Simulation summary

HSE06 run on trigonal CaCu2S2 (space group P-3m1) finished: E_form = -1.1 eV per atom